Simulation summary

## Mg₂Ga₂O₅ [R3m, no. 160]
MACE-MPA-0+D3(BJ) (machine-learned potential) results
heat of formation: -2.39 eV per atom

## CuGeNO [Pmmn, no. 59]
DFT-HSE06 results
computed Eg^dir: 1.186 eV